At the r²SCAN+rVV10 level, an antipolar o-Hf0.5Zr0.5O2 (211) film (Pbca, freestanding, 5 cation layers thick) (indexed on a 10.0 × 5.2 × 5.1 Å cell, Hf and Zr in alternate planes, with 4 × (O replaced by NH) on each face per 90 Å² cell) (remark: not checked against measurements; sensitive to the arrangement of H) shows a mean bond length of N bound to 4 cations (at the face with the higher vacuum level) of 2.14 Å, a mean Bader charge of N bound to 4 cations (at the face with the higher vacuum level) of -1.66 e, a mean bond length of NH bound to 3 cations (at the face with the higher vacuum level) of 2.29 Å, a mean Bader charge of NH bound to 3 cations (at the face with the higher vacuum level) of -1.25 e, a mean bond length of NH2 bound to 2 cations (at the face with the higher vacuum level) of 2.29 Å and a mean Bader charge of NH2 bound to 2 cations (at the face with the higher vacuum level) of -0.63 e.